DFT results

Within rev-vdW-DF2, the reaction dmpd* → CH3C(CH)CHC(CH2)CH3* + H* on Ru(10-15) (dmpd: 2,4-dimethylpentadienyl) is found to have a C-H distance in the transition state (breaking bond) of 1.75 Å, a magnitude of the transition state's imaginary frequency (rigid slab) of 832 cm-1, a net Bader charge on the adsorbate in the transition state of -0.57 e and a zero-point correction to the forward barrier of -0.16 eV. Within rev-vdW-DF2, the reaction CH3C(CH)CH2* → CH3C(CH)CH* + H* on Mo(321) is found to have a C-H distance in the transition state (breaking bond) of 1.46 Å, a magnitude of the transition state's imaginary frequency (rigid slab) of 805 cm-1, a net Bader charge on the adsorbate in the transition state of -1.35 e and a zero-point correction to the forward barrier of -0.15 eV. cyclo[C(CH2CH3)CH2CH2CH2CH]* → cyclo[C(CH2CH3)CH2CH2CHCH]* + H* on Rh(111) was studied in rev-vdW-DF2, where its C-H distance in the transition state (breaking bond) equals 1.48 Å, its magnitude of the transition state's imaginary frequency (rigid slab) equals 869 cm-1, its net Bader charge on the adsorbate in the transition state equals -0.05 e and its zero-point correction to the forward barrier equals -0.14 eV.